Relaxed structures from a DFT study of the reaction Si2Cl6(g) → SiCl3* + SiCl3* (dissociative adsorption; the two halves go to opposite ends of two neighbouring dimers) at whichever two nearby dimer atoms give the lowest path (bare Ge and bare Ge) on clean Ge(001)-2×1

They can include metastable forms and reference structures, such as a clean host or a free molecule. Learned potentials proposed many of the starting structures, and made any amorphous part.

A slab (Cl6Ge112H32Si2), relaxed in r2SCAN+rVV10 with the first 64 atoms held:
152
Lattice="16.001 0 0 0 16.001 0 0 0 25" pbc="T T F"
H 2 0.829 6
H 6 0.829 6
H 10.001 0.829 6
H 14.001 0.829 6
H 2 3.171 6
H 6 3.171 6
H 10.001 3.171 6
H 14.001 3.171 6
H 2 4.829 6
H 6 4.829 6
H 10.001 4.829 6
H 14.001 4.829 6
H 2 7.171 6
H 6 7.171 6
H 10.001 7.171 6
H 14.001 7.171 6
H 2 8.83 6
H 6 8.83 6
H 10.001 8.83 6
H 14.001 8.83 6
H 2 11.172 6
H 6 11.172 6
H 10.001 11.172 6
H 14.001 11.172 6
H 2 12.83 6
H 6 12.83 6
H 10.001 12.83 6
H 14.001 12.83 6
H 2 15.172 6
H 6 15.172 6
H 10.001 15.172 6
H 14.001 15.172 6
Ge 2 2 7
Ge 6 2 7
Ge 10.001 2 7
Ge 14.001 2 7
Ge 2 6 7
Ge 6 6 7
Ge 10.001 6 7
Ge 14.001 6 7
Ge 2 10.001 7
Ge 6 10.001 7
Ge 10.001 10.001 7
Ge 14.001 10.001 7
Ge 2 14.001 7
Ge 6 14.001 7
Ge 10.001 14.001 7
Ge 14.001 14.001 7
Ge 0 2 8.414
Ge 4 2 8.414
Ge 8.001 2 8.414
Ge 12.001 2 8.414
Ge 0 6 8.414
Ge 4 6 8.414
Ge 8.001 6 8.414
Ge 12.001 6 8.414
Ge 0 10.001 8.414
Ge 4 10.001 8.414
Ge 8.001 10.001 8.414
Ge 12.001 10.001 8.414
Ge 0 14.001 8.414
Ge 4 14.001 8.414
Ge 8.001 14.001 8.414
Ge 12.001 14.001 8.414
Ge 4.062 -0.001 9.824
Ge 7.997 0.005 9.832
Ge 12.061 0.001 9.833
Ge 15.981 -0.001 9.829
Ge 4.015 3.998 9.825
Ge 7.935 4 9.823
Ge 12.017 4.004 9.828
Ge 15.949 3.997 9.816
Ge 4.055 7.999 9.82
Ge 7.978 8.001 9.818
Ge 12.063 7.998 9.819
Ge 15.985 8.002 9.823
Ge 4.007 12.002 9.824
Ge 7.949 12 9.819
Ge 12.022 12.001 9.828
Ge 15.938 12.003 9.82
Ge 2.03 -0.002 11.143
Ge 1.973 3.995 11.146
Ge 9.962 4.001 11.148
Ge 2.027 7.999 11.145
Ge 10.024 8.027 11.127
Ge 1.963 12 11.147
Ge 9.971 12.029 11.146
Ge 10.037 0 11.171
Ge 5.972 3.985 11.332
Ge 13.988 3.982 11.317
Ge 6.024 7.992 11.322
Ge 14.026 8.016 11.327
Ge 5.976 12.006 11.31
Ge 13.984 12.015 11.334
Ge 6.033 15.996 11.326
Ge 14.027 15.979 11.345
Ge 2.006 1.996 12.537
Ge 2.003 5.997 12.53
Ge 9.998 6.031 12.506
Ge 2.003 9.996 12.534
Ge 10.075 10.013 12.504
Ge 1.998 14.003 12.534
Ge 10.006 2.019 12.558
Ge 10.058 14.008 12.559
Ge 14.057 5.991 12.749
Ge 6.003 1.985 12.8
Ge 14.018 1.99 12.79
Ge 5.982 5.991 12.787
Ge 5.974 10.006 12.76
Ge 14.005 10.012 12.789
Ge 5.992 13.992 12.786
Ge 13.962 13.996 12.832
Ge 11.952 5.985 14.025
Ge 8.105 10.07 14.016
Ge 11.946 1.822 14.149
Ge 3.916 1.859 14.137
Ge 0.098 2.119 14.134
Ge 8.092 2.095 14.143
Ge 8.074 5.799 14.117
Ge 0.106 5.87 14.134
Ge 3.905 6.127 14.134
Ge 3.908 9.875 14.128
Ge 0.089 10.136 14.128
Ge 11.922 10.19 14.113
Ge 0.079 13.861 14.126
Ge 8.097 13.937 14.104
Ge 3.907 14.124 14.125
Ge 11.879 13.938 14.188
Ge 3.014 3.99 14.918
Ge 0.987 8.009 14.919
Ge 8.84 7.954 14.936
Ge 3.009 12 14.923
Ge 0.991 15.983 14.919
Ge 9.064 0 14.951
Ge 11.014 3.925 14.952
Ge 11.328 8.046 15.203
Ge 8.972 11.976 15.327
Ge 0.623 3.995 15.75
Ge 11.441 15.92 15.712
Ge 8.61 3.966 15.759
Ge 3.388 8.005 15.752
Ge 0.614 11.999 15.757
Ge 11.5 12.016 15.793
Ge 3.385 15.987 15.751
Cl 5.714 12.122 17.099
Cl 14.087 7.329 17.339
Si 7.739 11.778 17.337
Si 12.052 7.638 17.413
Cl 11.201 5.909 18.131
Cl 7.926 9.874 18.103
Cl 11.678 9.133 18.743
Cl 8.4 13.096 18.756

A slab (Cl6Ge112H34Si2), relaxed in r2SCAN+rVV10 with the first 64 atoms held:
154
Lattice="16.001 0 0 0 16.001 0 0 0 25" pbc="T T F"
H 2 0.829 6
H 6 0.829 6
H 10.001 0.829 6
H 14.001 0.829 6
H 2 3.171 6
H 6 3.171 6
H 10.001 3.171 6
H 14.001 3.171 6
H 2 4.829 6
H 6 4.829 6
H 10.001 4.829 6
H 14.001 4.829 6
H 2 7.171 6
H 6 7.171 6
H 10.001 7.171 6
H 14.001 7.171 6
H 2 8.83 6
H 6 8.83 6
H 10.001 8.83 6
H 14.001 8.83 6
H 2 11.172 6
H 6 11.172 6
H 10.001 11.172 6
H 14.001 11.172 6
H 2 12.83 6
H 6 12.83 6
H 10.001 12.83 6
H 14.001 12.83 6
H 2 15.172 6
H 6 15.172 6
H 10.001 15.172 6
H 14.001 15.172 6
Ge 2 2 7
Ge 6 2 7
Ge 10.001 2 7
Ge 14.001 2 7
Ge 2 6 7
Ge 6 6 7
Ge 10.001 6 7
Ge 14.001 6 7
Ge 2 10.001 7
Ge 6 10.001 7
Ge 10.001 10.001 7
Ge 14.001 10.001 7
Ge 2 14.001 7
Ge 6 14.001 7
Ge 10.001 14.001 7
Ge 14.001 14.001 7
Ge 0 2 8.414
Ge 4 2 8.414
Ge 8.001 2 8.414
Ge 12.001 2 8.414
Ge 0 6 8.414
Ge 4 6 8.414
Ge 8.001 6 8.414
Ge 12.001 6 8.414
Ge 0 10.001 8.414
Ge 4 10.001 8.414
Ge 8.001 10.001 8.414
Ge 12.001 10.001 8.414
Ge 0 14.001 8.414
Ge 4 14.001 8.414
Ge 8.001 14.001 8.414
Ge 12.001 14.001 8.414
Ge 4.056 0.002 9.821
Ge 7.987 0.005 9.823
Ge 12.063 0.004 9.824
Ge 15.982 0.001 9.828
Ge 4.019 3.999 9.828
Ge 7.939 3.997 9.825
Ge 12.014 3.995 9.823
Ge 15.945 3.998 9.821
Ge 4.058 8 9.824
Ge 7.977 8 9.819
Ge 12.047 8.001 9.823
Ge 15.987 8.002 9.826
Ge 4.014 12 9.825
Ge 7.954 12 9.823
Ge 12.024 12.001 9.819
Ge 15.943 12.001 9.824
Ge 2.027 0.003 11.145
Ge 10.031 0.011 11.144
Ge 1.973 3.999 11.145
Ge 9.971 3.99 11.145
Ge 2.029 8.001 11.149
Ge 10.012 8.003 11.141
Ge 1.971 12.001 11.149
Ge 9.989 11.999 11.141
Ge 6.025 0.009 11.32
Ge 5.977 4.005 11.339
Ge 13.976 3.991 11.32
Ge 6.024 7.991 11.33
Ge 14.019 8.007 11.321
Ge 5.982 11.995 11.32
Ge 13.977 12.009 11.331
Ge 14.025 15.996 11.34
Ge 2 2.001 12.538
Ge 2 5.998 12.534
Ge 9.95 5.99 12.498
Ge 1.999 10.001 12.54
Ge 10 10 12.509
Ge 2.001 14.005 12.533
Ge 10.053 14.012 12.496
Ge 10 2 12.561
Ge 5.997 1.999 12.797
Ge 14.003 2.001 12.798
Ge 6.011 5.999 12.81
Ge 14.026 5.998 12.764
Ge 5.986 9.999 12.783
Ge 14.014 10.002 12.786
Ge 5.977 14.003 12.764
Ge 13.991 14.001 12.811
Ge 11.899 6.004 14.022
Ge 8.105 13.998 14.018
Ge 3.911 1.87 14.135
Ge 0.089 2.128 14.134
Ge 0.093 5.869 14.13
Ge 8.12 5.895 14.121
Ge 3.912 6.132 14.132
Ge 3.91 9.868 14.137
Ge 8.108 9.982 14.06
Ge 11.89 10.017 14.061
Ge 0.091 10.132 14.138
Ge 0.09 13.868 14.132
Ge 3.908 14.13 14.129
Ge 11.88 14.106 14.12
Ge 11.924 1.857 14.157
Ge 8.076 2.145 14.157
Ge 3.01 4.003 14.919
Ge 0.986 8.001 14.924
Ge 3.017 11.999 14.922
Ge 0.991 15.997 14.918
Ge 9.036 0.049 14.962
Ge 10.963 3.954 14.963
Ge 8.705 7.962 15.317
Ge 11.202 7.996 15.272
Ge 8.797 12.004 15.269
Ge 11.292 12.039 15.315
Ge 0.617 4.002 15.751
Ge 8.571 4.029 15.761
Ge 3.382 7.998 15.757
Ge 0.623 12.002 15.758
Ge 3.384 15.997 15.751
Ge 11.429 15.972 15.757
H 8.242 7.996 16.783
H 11.75 12.006 16.782
Cl 14.213 7.608 17.249
Cl 5.802 12.535 17.237
Si 12.161 7.717 17.405
Si 7.844 12.316 17.399
Cl 11.523 5.94 18.215
Cl 8.574 14.054 18.215
Cl 11.706 9.219 18.71
Cl 8.212 10.787 18.701

A slab (Cl6Ge112H32Si2), relaxed in r2SCAN+rVV10 with the first 64 atoms held:
152
Lattice="16.001 0 0 0 16.001 0 0 0 25" pbc="T T F"
H 2 0.829 6
H 6 0.829 6
H 10.001 0.829 6
H 14.001 0.829 6
H 2 3.171 6
H 6 3.171 6
H 10.001 3.171 6
H 14.001 3.171 6
H 2 4.829 6
H 6 4.829 6
H 10.001 4.829 6
H 14.001 4.829 6
H 2 7.171 6
H 6 7.171 6
H 10.001 7.171 6
H 14.001 7.171 6
H 2 8.83 6
H 6 8.83 6
H 10.001 8.83 6
H 14.001 8.83 6
H 2 11.172 6
H 6 11.172 6
H 10.001 11.172 6
H 14.001 11.172 6
H 2 12.83 6
H 6 12.83 6
H 10.001 12.83 6
H 14.001 12.83 6
H 2 15.172 6
H 6 15.172 6
H 10.001 15.172 6
H 14.001 15.172 6
Ge 2 2 7
Ge 6 2 7
Ge 10.001 2 7
Ge 14.001 2 7
Ge 2 6 7
Ge 6 6 7
Ge 10.001 6 7
Ge 14.001 6 7
Ge 2 10.001 7
Ge 6 10.001 7
Ge 10.001 10.001 7
Ge 14.001 10.001 7
Ge 2 14.001 7
Ge 6 14.001 7
Ge 10.001 14.001 7
Ge 14.001 14.001 7
Ge 0 2 8.414
Ge 4 2 8.414
Ge 8.001 2 8.414
Ge 12.001 2 8.414
Ge 0 6 8.414
Ge 4 6 8.414
Ge 8.001 6 8.414
Ge 12.001 6 8.414
Ge 0 10.001 8.414
Ge 4 10.001 8.414
Ge 8.001 10.001 8.414
Ge 12.001 10.001 8.414
Ge 0 14.001 8.414
Ge 4 14.001 8.414
Ge 8.001 14.001 8.414
Ge 12.001 14.001 8.414
Ge 4.056 0.002 9.82
Ge 7.988 0.003 9.824
Ge 12.061 0.002 9.826
Ge 15.982 0.001 9.827
Ge 4.02 3.999 9.827
Ge 7.94 3.998 9.826
Ge 12.014 3.997 9.824
Ge 15.946 3.998 9.82
Ge 4.058 7.999 9.822
Ge 7.976 8 9.82
Ge 12.048 8 9.824
Ge 15.987 8.001 9.825
Ge 4.015 12 9.825
Ge 7.954 12.001 9.825
Ge 12.025 12.001 9.821
Ge 15.943 12.002 9.823
Ge 2.027 0.003 11.144
Ge 1.974 3.998 11.145
Ge 9.97 3.994 11.15
Ge 2.03 8.001 11.147
Ge 10.013 8.003 11.145
Ge 1.971 12.002 11.146
Ge 9.988 12.003 11.146
Ge 10.032 0.005 11.15
Ge 6.023 0.01 11.318
Ge 5.976 4.002 11.339
Ge 13.979 3.99 11.318
Ge 6.022 7.989 11.329
Ge 14.021 8.006 11.32
Ge 5.981 11.997 11.32
Ge 13.98 12.012 11.33
Ge 14.026 15.998 11.338
Ge 2 2 12.538
Ge 2 5.997 12.531
Ge 9.964 5.999 12.513
Ge 2 10.002 12.536
Ge 10.004 10.003 12.515
Ge 2 14.005 12.532
Ge 10.043 14.004 12.518
Ge 10.001 1.999 12.555
Ge 5.997 1.997 12.797
Ge 14.006 2.002 12.796
Ge 6.007 5.998 12.811
Ge 14.032 5.996 12.762
Ge 5.98 9.998 12.78
Ge 14.019 10.004 12.781
Ge 5.972 14.006 12.763
Ge 13.993 14.004 12.812
Ge 11.917 6.007 14.037
Ge 8.087 13.993 14.037
Ge 3.911 1.868 14.136
Ge 11.925 1.862 14.148
Ge 0.09 2.13 14.136
Ge 8.079 2.134 14.148
Ge 0.097 5.87 14.127
Ge 8.11 5.888 14.13
Ge 3.909 6.131 14.131
Ge 3.907 9.869 14.134
Ge 8.095 9.972 14.06
Ge 11.908 10.037 14.066
Ge 0.093 10.133 14.132
Ge 0.091 13.869 14.131
Ge 3.904 14.13 14.127
Ge 11.894 14.106 14.137
Ge 3.009 4.001 14.919
Ge 0.984 8.003 14.919
Ge 3.015 11.999 14.922
Ge 0.991 15.998 14.92
Ge 9.037 0.04 14.957
Ge 10.968 3.957 14.954
Ge 8.696 7.961 15.347
Ge 11.208 8.009 15.263
Ge 8.799 11.992 15.264
Ge 11.312 12.04 15.368
Ge 0.617 4.004 15.751
Ge 8.577 4.015 15.751
Ge 3.378 8 15.756
Ge 0.62 12.001 15.757
Ge 3.384 15.995 15.751
Ge 11.428 15.985 15.754
Cl 14.246 7.691 17.223
Cl 5.759 12.423 17.208
Si 12.193 7.784 17.392
Si 7.806 12.238 17.385
Cl 11.582 6.028 18.264
Cl 8.486 13.963 18.267
Cl 8.176 10.672 18.643
Cl 11.745 9.325 18.654
